Computed values

lithium niobite (LiNbO₂) by an optimally tuned hybrid (PBE-based) -> tuned share of exact exchange at short range 15.3 %, spread of the Wannier function that it's tuned on 5.10 Å²
Ga₂MgS₄ [I-4] by an optimally tuned hybrid (PBE-based) -> tuned share of exact exchange at short range 31.9 %, spread of the Wannier function that it's tuned on 1.90 Å²
Ba₂NaO₆V [I4/mcm] by an optimally tuned hybrid (PBE-based) -> tuned share of exact exchange at short range 37.0 %, spread of the Wannier function that it's tuned on 2.59 Å²
AlCsH₂ [Cmcm] by an optimally tuned hybrid (PBE-based) -> tuned share of exact exchange at short range 30.4 %, spread of the Wannier function that it's tuned on 5.04 Å²
Br₃RbSn [Pna2₁] by an optimally tuned hybrid (PBE-based) -> tuned share of exact exchange at short range 44.8 %, spread of the Wannier function that it's tuned on 2.04 Å²